{"formula": "C4H20B4Cl2P2O6", "sg": "P-1", "xc": "HSE06+D3", "remark": "doubtful", "hole mass (harmonic mean over directions) [m_e]": 3.990}